Simulation summary

GaSnIO6 (P312); r2SCAN; volume 13 Å^3/atom
Pd5MnP (P4/mmm), using the MnNi5P cell parameters; r2SCAN; average DOS within approximately ±0.2 eV of the Fermi level 0.209 states/eV per atom; spin polarization ratio near the Fermi energy 55.58 %; maximum site-projected spin moment 3.877 Bohr magnetons
PtSrBaI (P21/m); PBEsol; average DOS within approximately ±0.4 eV of the Fermi level 0.442 states/eV per atom; Hill shear modulus 14.49 GPa; Hill-averaged Young's modulus 37.57 GPa; highest Γ-point phonon frequency of the simulation cell 133.5 cm-1; excess enthalpy over a mechanical mixture of P21/m Sr2PtI and P21/m Ba2PtI -12.88 meV/atom; Hill-averaged Poisson ratio 0.296
Ru2Ti2C3N (Cmmm); PET-MAD-S 1.6 (machine-learned potential); formation energy from the elements -0.3 eV per atom
AlTiIn2Sb2P2 (P1); r2SCAN; total magnetic moment per atom 0.1 Bohr magnetons per atom
Ga4TeS3 (P3m1); PET-MAD-S 1.6+D3(BJ) (machine-learned potential); volume 23 Å^3/atom
Hg4MgS4Se (R3m), ε_biax = +0.8% in the (0001) plane; PBEsol; lowest ω_opt(Γ) (< 0 if imaginary) 19.15 cm-1
SrScIr4 (F-43m); PBEsol; density 14.29 g/cm3; mean nearest-neighbour distance 2.793 Å; lattice constant a 7.483 Å; mean distance between the scandium site and the 16 closest atoms 3.136 Å
Cu2VYTe4 (P2/m); r2SCAN; lowest ω_opt(Γ) (< 0 if imaginary) 37.25 cm-1
Mg3Ca (I4/mmm), on the lattice of Mg3Y; PBEsol; average DOS within approximately ±0.2 eV of the Fermi level 0.648 states/eV per atom
V2CuC (R3m); r2SCAN; volume 11 Å^3/atom
Sn3NbS8 (P-3m1), at 2 GPa; HISS; average DOS within approximately ±0.4 eV of the Fermi level 0.249 states/eV per atom
HfSi2GeO8 (Cmm2), at 4.5 GPa; PET-OMAD-S (machine-learned potential); volume 9 Å^3/atom
Cu2GeSiAs4 (I-42m); r2SCAN; average DOS within approximately ±0.2 eV of the Fermi level 0.316 states/eV per atom
rock-salt scandium monosulphide, ε = -2.25% along [001], all other strain components zero; PET-MAD-S 1.6 (machine-learned potential); E_strained − E_unstrained 7.358 meV/atom; stress along the uniaxial loading direction (positive for tension) -6.198 GPa
Ba2SrO3 (Cmcm), at 6 GPa; PET-OMat-S (machine-learned potential); volume 19 Å^3/atom
TaVW2 (Imm2), on the lattice of TaNbW2; PBEsol; average DOS within approximately ±0.2 eV of the Fermi level 0.856 states/eV per atom; Fermi velocity averaged over the Fermi surface 4.534 10⁵ m/s; polarization-averaged intraband plasma energy 6.106 eV; ρ × λ (directional average) 7.567 10⁻¹⁶ Ω m²
SnTlYI6 (P312); PBEsol; θ_D from the mean sound velocity 90.46 K
Ca2Ni (I4/mcm), on the lattice of Ca2Rh; LDA; average DOS within approximately ±0.2 eV of the Fermi level 0.668 states/eV per atom
yttrium oxyselenide (Y2O2Se) (I4/mmm); MACE-MPA-0 (machine-learned potential); highest Γ-point phonon frequency of the simulation cell 571.1 cm-1
magnesium selenide (MgSe) (P21/m), at 1.5 GPa; PET-MAD-S 1.6 (machine-learned potential); volume 23 Å^3/atom
CsRbLa2O4 (P-6m2); r2SCAN; direction-averaged hole mass m_h (harmonic mean) 1.631 m₀
AuAgNa2Se2 (P-6m2); HSE06 (remark: without LO-TO splitting); highest-frequency Γ mode without LO–TO splitting 182 cm-1
Al3In5Sb8 (Cm); PBEsol; polycrystalline transverse sound velocity 2.127 km/s; θ_D from the mean sound velocity 221.4 K